{"formula": "As2 Bi2 Nb3 Ta1", "sg": "Cm", "xc": "GGA-PBE", "mean distance from the Bi site to its 6 nearest neighbours [Å]": 2.911}